Calculated properties

crystal  space group  case  theory  remark  ionization potential [eV]
TlCdSbCl$_{6}$(11$\bar{2}$0)  P312  13.7 Å thick  TASK  -  6.96
SiN2  Pa-3  (110) surface, 9.4 Å film  r2SCAN  -  5.81
TlMnCl$_{3}$(001)  Pnma  21.7 Å thick  HSE06  -  6.87
TaWReS$_{6}$  Cm  freestanding sheet, 3L  LDA  doubtful  5.35
LiH$_{2}$N  C2/c  freestanding sheet, 2L  optB88-vdW  -  4.54
LuVO$_{4}$  -  thin (001)-oriented layer, slab thickness of about 8 Å, surface indexed in the ordered cell  PBEsol  -  7.34
AgInS$_{2}$(100)  Pmn2$_{1}$  6.2 Å thick  BEEF-vdW  -  6.03
YCuOSe(100)  P4/nmm  9.6 Å thick  HISS  -  4.42
Hf$_{2}$SnS$_{4}$Se$_{2}$  Cm  freestanding sheet, layer number N = 1  r²SCAN+D3(BJ)  doubtful  6.44
PdTeI$_{2}$  -  freestanding sheet  PBEsol  -  5.69
Cs$_{2}$RbScF$_{6}$(110)  Fm$\bar{3}$m  13.2 Å thick  r2SCAN  -  7.45
Mg$_{2}$STe(11$\bar{2}$0)  R3m  8.5 Å thick  mTASK  -  6.03
MgZn3Se3Te  P3m1  (11-20) surface, 10.3 Å film  HSE06  -  5.93
Rb$_{2}$LiAlF$_{6}$(11$\bar{2}$0)  P$\bar{3}$m1  8.8 Å thick  r2SCAN  -  7.60
alpha-HGaO2  Pnma  (010) surface, 7.4 Å film  HSE06  -  7.72
VMoTaO$_{6}$(001)  P$\bar{4}$2$_{1}$m  17.1 Å thick  HSE06  -  4.50
Cs$_{2}$TiBr$_{5}$I(100)  I4mm  7.7 Å thick  r2SCAN  -  6.40
scheelite-type SrZnF$_{4}$(001)  -  8.7 Å thick  PBEsol  -  8.03
SbBO$_{3}$  -  phosphorus replacing antimony (P$_\text{Sb}$) in a sheet, site fraction 1/6  HSE06  doubtful  6.78
Hg$_{5}$S$_{3}$Se$_{2}$(100)  C2  14.2 Å thick  PBEsol  -  5.68
ZrSe$_{3}$  P2$_{1}$/m  freestanding sheet, 2L  rev-vdW-DF2  -  5.40
BeO  P63/m  (0001) surface, 8.3 Å film  r2SCAN  -  7.72
MgSnCoF$_{6}$(11$\bar{2}$0)  P312  5.3 Å thick  PBEsol  -  5.29
B$_{2}$NP(110)  Pmc2$_{1}$  10.0 Å thick  r2SCAN  -  5.37